DFT results

At the RPBE//r2SCAN+rVV10 level, the etch step *Zn + *OH + HF(g) + HF(g) → *Zn-F + HF(g) + H2O(g) (HF turning OH into H2O, with a second HF as the proton's relay) on wurtzite ZnO(0001) surface bearing 5.6 bridging OH groups per nm² (periodic slab with a lateral area of 1.08 nm²) (remark: not checked against measurements; a higher saddle may lie on the way; the polar slab has an unscreened field; the product is barely a minimum; the saddle covers only a later part of the step; the saddle covers only part of the step) shows an E(TS) − E(adsorbed products) of 0.04 eV.
According to DFT-r2SCAN, a Si dangling bond back-bonded to three C atoms near the Al₂O₃/4H-SiC(0001) interface (0.8 Å into the 4H-SiC from interface 1, the Si face, (0001), of 4H-SiC against Al2O3, total charge 0, reaction: Si• + NH3 → Si-NH2 + H) (remark: one path at one site in one model; an end point may not be fully relaxed; the climb out of an intermediate well exceeds this barrier; more than one step, with one saddle converged; not checked against measurements) has a reverse energy barrier of 1.18 eV.
According to HSE06-D3(BJ)//r2SCAN+rVV10, the reaction Al(CH3)2* + H* → AlCH3* + CH4(g) (elimination from an adsorbed fragment; the group's CH3 leaves with the other site's H) at two bonded surface atoms (In-H and N-Al(CH3)2) on otherwise clean InN(10-10) surface (1.61 nm² slab cell) (remark: not checked against measurements; its electronic state is in doubt; the surface rearranged as it relaxed) has a reverse activation barrier measured from the adsorbed final state of 1.46 eV.
According to HSE06-D3(BJ)//r2SCAN+rVV10, the ligand transfer O* + PCl3 → O-PCl2* + Cl*, which hands Cl to a top Mg atom (originally bonded to 5 O) on bare (100) facet of MgO (lateral cell area of 1.41 nm²) (remark: not checked against measurements; a higher saddle may lie on the way; the saddle covers only a later part of the step; the saddle covers only part of the step; the saddle may be that of another motion) has a reverse activation barrier, Ea,rev of 0.05 eV.
According to r2SCAN+rVV10, the reaction O-H* + ZrCp(NMe2)3 → O-Zr(C5H5)(NMe2)2* + HNMe2 (first ligand exchange) on chlorinated α-Al₂O₃(0001), with 5.1 terminal Cl and 5.1 bridging OH per nm² (1.37 nm² slab cell) (remark: this method missed its lab check on barriers; a higher saddle may lie on the way; a lower path may exist; the saddle covers only a later part of the step; the saddle covers only part of the step) has an Ea,rev (from an intermediate) of 2.90 eV.
At the r2SCAN+rVV10 level, a Si dangling bond (backed by two Si and one O) near the interface of HfSiO4 on Si(001) (0.7 Å into the Si from interface 1, the upper (001) face of Si against HfSiO4, total charge 0, reaction: Si• + H2O → Si-OH + H) (remark: one path at one site in one model; the released atom ends up bonded, not free; more than one step, with one saddle converged; not checked against measurements) shows a reverse energy barrier of 1.02 eV.
At the HSE06-D3(BJ)//r2SCAN+rVV10 level, the etch step *ZrF4 + HCl(g) → *ZrF4-Cl + H (on 1 O), where Cl is shared with Zr (HCl splitting its H-Cl bond) on fluorinated monoclinic ZrO₂(-111) carrying 18.0 F per square nanometre (Zr site with starting neighbours O 1.97, O 1.99, O 2.24, F 2.02, F 2.07, F 2.16, F 2.36 Å, cell area 1.33 nm²) (remark: not checked against measurements; a lower path may exist; the product is barely a minimum; the saddle may be that of another motion; the surface is metastable, as it has a lower form) shows a reverse activation barrier of 0.00 eV.
According to r2SCAN+rVV10, the etch step *SbH2 + *SbH → *Sb + SbH3(g) (SbH3 forming from SbH2 and a neighbouring SbH; once the site has reacted with 3 HBr) on bare GaSb(110) (1.58 nm² cell) (remark: not checked against measurements; other bonds change too; the initial surface may have a lower form; the path doesn't form the gaseous product) has an E(TS) − E(adsorbed products) of 0.34 eV.
According to RPBE//r2SCAN+rVV10, the etch step COF2(g) → COF (on 1 Ge and 1 Si) + F (on 1 Si) (COF2 breaking its C-F bond) on adsorbate-free Si₀.₅Ge₀.₅(100)-p(2×2) (buckled dimers) (periodic slab with a lateral area of 1.22 nm²) (remark: not checked against measurements; one random arrangement of the alloy; the path starts from an adduct; the saddle covers only a later part of the step; the saddle covers only part of the step) has a reverse activation barrier of 1.99 eV.
According to RPBE//r2SCAN+rVV10, the reaction O-H* + Sn(iPr)(NMe2)3 → O-Sn(iPr)(NMe2)2* + HNMe2 (first ligand exchange) on hydroxylated rutile SnO2(110), with 4.7 terminal OH and 4.7 bridging OH per nm² (1.29 nm² cell) (remark: r2SCAN+rVV10 missed its lab check on barriers; a barrierless path may exist; a lower path may exist; other bonds change too; sensitive to the slab's thickness) has a reverse activation barrier measured from the adsorbed final state of 0.36 eV and an overall reaction barrier, maximum energy rise from any state to a subsequent state, including product desorption of 0.67 eV.
At the DFT-r2SCAN level, an N vacancy near the interface of Si₃N₄ deposited on the polar faces of Al₀.₂₅Ga₀.₇₅N (5.9 Å into the Al0.25Ga0.75N from interface 2, the N face, (000-1), of Al0.25Ga0.75N against Si3N4, total charge +1, reaction: the N vacancy + H2 → 2 H on its cations) (remark: one path at one site in one model; not checked against measurements) shows a reverse energy barrier of 2.23 eV.
At the rev-vdW-DF2//r2SCAN+rVV10 level, the etch step (*Ge)GeF3 + HF(g) + HF(g) → *GeH + GeF4(g) + HF(g) (HF breaking the last Ge-Ge back bond, with a second HF as the proton's relay; once the site has reacted with 2 HF) on (111)-oriented germanium in which every top surface atom carries one H atom (periodic slab with a lateral area of 1.25 nm²) (remark: r2SCAN+rVV10 missed its lab check on barriers; may include the relief of strain in an etched pit; other bonds change too) shows an Ea,rev (from an intermediate) of 0.85 eV.
According to RPBE//r2SCAN+rVV10, the etch step (*N)2(*NH)SiCl + HF(g) → (*N)(*NH)SiClF + *NH (HF breaking the Si-N back bond (to *N)) on β-Si3N4(0001) with 6.0 NH2 and 6.0 NH per nm² (1.50 nm² cell) (remark: r2SCAN+rVV10 missed its lab check on barriers; a higher saddle may lie on the way; the saddle covers only a later part of the step; the saddle covers only part of the step) has a reverse activation barrier of 0.39 eV.
According to LC-ωPBE, a germanium dangling bond back-bonded to three germanium atoms near the interface of HfO₂ with Ge(001) (0.6 Å into the Ge from interface 1, the upper (001) face of Ge against HfO2, total charge 0, reaction: Ge• + HCl → Ge-Cl + H) (remark: one path at one site in one model; the released atom ends up bonded, not free; an end point may not be fully relaxed; more than one step, with one saddle converged; not checked against measurements) has a reverse energy barrier of 0.61 eV.
At the DFT-r2SCAN level, a regular Si-O bond near the interface of SiO₂ on the polar faces of Al₀.₂₅Ga₀.₇₅N (1.4 Å into the amorphous SiO2 from interface 2, the N face, (000-1), of Al0.25Ga0.75N against SiO2, total charge 0, reaction: Si-O + H2 → Si-H + H-O) (remark: one path at one site in one model; the bonds that change differ from those named; the products have a lower arrangement; not checked against measurements) shows a reverse energy barrier of 1.14 eV.
At the ωB97M-V//r2SCAN+rVV10 level, the ligand transfer F* + Sn(acac)2 → acac* + SnF(acac), which hands acac to a top Sn atom (originally bonded to 6 F) on SnF4(001) (1.65 nm² cell) (remark: r2SCAN+rVV10 missed its lab check on barriers; a higher saddle may lie on the way; the saddle covers only a later part of the step; the saddle covers only part of the step) shows a reverse reaction barrier with the products still adsorbed of 0.15 eV.
At the HSE06-D3(BJ)//r2SCAN+rVV10 with a ωB97M-V cluster correction level, the etch step (*O)2SiF2 + H(g) → (*O)SiHF2 + *O• (H• breaking the Si-O back bond, from the Si side; once the site has reacted with 1 HF) on alpha-cristobalite SiO₂ (101) surface bearing 4.9 F per square nanometre (lateral cell area of 1.63 nm²) (remark: r2SCAN+rVV10 missed its lab check on barriers; semilocal DFT tends to lower or remove radicals' barriers) shows a reverse activation barrier, Ea,rev of 0.94 eV.
At the DFT-r2SCAN level, an O vacancy near the GeO₂/Ge(001) interface (model 2) (1.5 Å into the Ge from interface 1, total charge 0, reaction: Ge-Ge + H2O → Ge-OH + H-Ge) (remark: one path at one site in one model; the products have a lower arrangement; not checked against measurements) shows a reverse energy barrier of 0.64 eV and an energy of reaction (final minus initial state) of 1.48 eV.
According to HISS, a trivalent carbon defect bonded to three silicon atoms near the interface of SiO₂ on the polar faces of 4H-SiC (0.8 Å into the 4H-SiC from interface 2, the C face, (000-1), of 4H-SiC against SiO2, total charge +1, reaction: C-F → bare C + F in a nearby bond) (remark: one path at one site in one model; a doubtful saddle; an unconfirmed saddle; not checked against measurements) has a reverse energy barrier of 0.87 eV.
According to DFT-HSE06, Si dangling bond back-bonded to one Ge, one O and one Si near the interface of HfO₂/SiO₂ on Si₀.₇₅Ge₀.₂₅(001) pseudomorphically strained to Si (0.6 Å into the Si0.75Ge0.25 from interface 1, the upper (001) face of Si0.75Ge0.25 against SiO2, total charge -1, reaction: Si-H → bare Si + H in a nearby bond) (remark: one path at one site in one model; the bonds that change differ from those named; this method missed its lab check) has a reverse energy barrier of 0.55 eV.
At the rev-vdW-DF2//r2SCAN+rVV10 level, the reaction MoOCl4 → MoOCl3* + Cl* (dissociative adsorption) on bare Ir(111) (1.02 nm² cell) (remark: r2SCAN+rVV10 missed its lab check on barriers; a higher saddle may lie on the way; a lower path may exist; the saddle covers only a later part of the step; the saddle covers only part of the step) shows a barrier for the reverse reaction of 0.34 eV.
According to DFT-HSE06, a near-interface Ga dangling bond with three As back-bonds at Al₂O₃/In₀.₅Ga₀.₅As(110) (0.8 Å into the In0.5Ga0.5As from interface 2, the lower (110) face of In0.5Ga0.5As against Al2O3, total charge 0, reaction: Ga-H → bare Ga + H in a nearby bond) (remark: one path at one site in one model; the bonds that change differ from those named; the products have a lower arrangement; not checked against measurements) has a reverse energy barrier of 0.49 eV and an energy of reaction (final minus initial state) of 1.04 eV.
According to r2SCAN+rVV10, a near-interface Ga dangling bond with three N back-bonds at HfO₂/GaN(0001) (0.7 Å into the GaN from interface 1, the Ga face, (0001), of GaN against HfO2, total charge 0, reaction: Ga• + H2O → Ga-OH + H) (remark: one path at one site in one model; the end was held apart, and is no minimum; the released atom ends up bonded, not free; a doubtful saddle; no saddle lies above both ends; not checked against measurements) has a reverse energy barrier of 0.00 eV.
According to DFT-r2SCAN, Si dangling-bond defect of the Si_2O≡Si type near the interface of SiO₂ on Si(001) (1.2 Å into the Si from interface 1, total charge +1, reaction: Si-H + H on an anion → bare Si + H2) (remark: one path at one site in one model; the same calculation in HSE06 missed its lab check) has a reverse energy barrier of 0.56 eV.
At the HISS level, oxygen vacancy (V_O) close to the interface between amorphous La₂O₃ and amorphous SiO₂ (0.3 Å into the amorphous SiO2 from interface 1, total charge +2, reaction: H in the O vacancy + H on a nearby anion → the vacancy + H2) (remark: one path at one site in one model; the end was held apart, and is no minimum; the H2 is bound to the site; a doubtful saddle; no saddle lies above both ends; not checked against measurements) shows a reverse energy barrier of 0.00 eV.
At the rev-vdW-DF2//r2SCAN+rVV10 level, the etch step (*Si)SiF3 + Cl(g) → *Si• + SiClF3(g) (Cl• breaking the last Si-Si back bond; once the site has reacted with 2 F2) on Si(111) with a full layer of F, one on each top Si atom (lateral cell area of 1.15 nm²) (remark: r2SCAN+rVV10 missed its lab check on barriers; an adsorbed atom starts beneath the surface; its electronic state is in doubt; semilocal DFT tends to lower or remove radicals' barriers) shows a reverse reaction barrier with the products still adsorbed of 3.01 eV and an overall activation energy with desorption included, taken as the largest climb from any state to a later one of 0.31 eV.
According to rev-vdW-DF2//r2SCAN+rVV10, the reaction BH3(g) → BH2* + H* (dissociative adsorption; BH2 goes to the B atom and H to the Ge atom) at the two atoms of one dimer (bare Ge and bare B) on clean Ge(001)-2x1 (2.56 nm² slab cell) (remark: r2SCAN+rVV10 missed its lab check on barriers; a higher saddle may lie on the way; a lower path may exist; the saddle covers only a later part of the step; the saddle covers only part of the step) has a barrier for the reverse reaction of 0.13 eV.
At the r2SCAN+rVV10 level, the etch step COF2(g) → COF (on 1 As) + F (on 1 In) (COF2 breaking its C-F bond) on unpassivated In₀.₅Ga₀.₅As(110) surface (periodic slab with a lateral area of 1.46 nm²) (remark: not checked against measurements; the alloy is an ordered stand-in; the path starts from an adduct; the saddle covers only a later part of the step; the saddle covers only part of the step) shows a reverse activation barrier of 0.32 eV.
At the r2SCAN+rVV10 level, a Si dangling bond (backed by two Si and one Ge, a centre of the Pb family) near the interface of SiO₂/Si₀.₅Ge₀.₅(001) strained to Si (0.9 Å into the Si0.5Ge0.5 from interface 1, total charge 0, reaction: Si-H + HF → Si-F + H2) (remark: one path at one site in one model; the products have a lower arrangement; not checked against measurements) shows a reverse energy barrier of 1.97 eV and an energy of reaction (final minus initial state) of -0.46 eV.
According to ωB97M-V//r2SCAN+rVV10, the etch step *GaCl + HCl(g) → *GaCl-Cl + H (on 1 N), where Cl is shared with Ga and Ga (HCl splitting its H-Cl bond) on GaN(0001), with three Cl for every four top Ga atoms (at a site where one Ga atom starts bonded to N at 1.94, N at 1.95, N at 1.97, Cl at 2.17 Å, 1.05 nm² cell) (remark: not checked against measurements; a higher saddle may lie on the way; a lower path may exist; the polar slab has an unscreened field; the saddle covers only a later part of the step; the saddle covers only part of the step) has a reverse activation barrier, Ea,rev of 1.13 eV.
At the rev-vdW-DF2//r2SCAN+rVV10 level, the reaction O-Hf(NMe2)3* + H2O → O-Hf(NMe2)2(OH)* + HNMe2 (co-reactant's ligand exchange; following O-H* + Hf(NMe2)4 → O-Hf(NMe2)3* + HNMe2; the grafted Hf is bonded to one O and one OH of the surface) on amorphous InGaZnO4 with 6.9 OH per nm² (1.16 nm² cell) (remark: r2SCAN+rVV10 missed its lab check on barriers; a barrierless path may exist; a higher saddle may lie on the way; one patch of a glass that a learned potential made; other bonds change too; the saddle covers only a later part of the step; the saddle covers only part of the step) shows a reverse activation barrier measured from the adsorbed final state of 0.55 eV.
According to r2SCAN+rVV10, near-interface V_O, monoclinic HfO₂(001) on amorphous SiO₂ (6.0 Å into the amorphous SiO2 from interface 1, total charge 0, reaction: Si-Si + HCl → Si-Cl + H-Si) (remark: one path at one site in one model; not checked against measurements) has a reverse energy barrier of 1.93 eV.